crystal, symmetry, theory, result
TlHfTe2(10-12) slab, "P-3m1, trigonal", r2SCAN, work function φ 3.7 eV
KZn4P3, "R-3m, rhombohedral", "HSE06 with spin-orbit coupling where it matters, over all directions", electron band mass 0.33 m_e
Sc10Ga3Te3, P-62m, r2SCAN+rVV10, heat of formation -0.8 eV/atom
half-Heusler LiAlSi, -, a fit to the RPA's screening (on r2SCAN's bands), inverse screening radius 1.17 Å⁻¹